nickeline (NiAs) (P63/mmc), +0.75% uniaxial strain along [0001]
functional: DFT-PBEsol
D(E) averaged from about 0.2 eV below to about 0.2 eV above E_F: 0.541 states/eV per atom
average electron speed at the Fermi level: 5.851 10⁵ m/s
polarization-averaged intraband plasma energy: 6.579 eV
Drude plasma frequency for light polarized in the basal plane: 6.542 eV
Drude plasma frequency for light polarized along c: 6.652 eV
orientationally averaged ρλ figure of merit: 8.119 10⁻¹⁶ Ω m²

rock salt CsCl
functional: DFT-PBE
Poisson's ratio from the Hill-averaged bulk and shear moduli: 0.288
isotropic aggregate V_P: 2.538 km/s
transverse elastic wave velocity in the polycrystal: 1.385 km/s
Θ_D (elastic): 130.1 K
observed: CsCl (CsCl structure, Pm-3m): longitudinal speed of sound 2.839 km/s (polycrystal, derived from elastic constants and density, VRH average), Debye temperature 159 K (298 K, from elastic constants, from room-temperature elastic constants); CsCl (CsCl type, Pm-3m): transverse speed of sound 1.586 km/s (298 K, Hill average from single-crystal constants, ultrasonic pulse); CsCl (cubic, Pm-3m): Poisson's ratio 0.27 (polycrystal, 293 K)

HgS (P3₁21, No. 152)
functional: DFT-PBE
D(E) averaged from about 0.2 eV below to about 0.2 eV above E_F: 0.311 states/eV per atom

AlBP₂ (P-4m2, No. 115), under uniaxial strain of -1% in the [100] direction
functional: DFT-PBEsol
calculated minimum direct band gap: 0.509 eV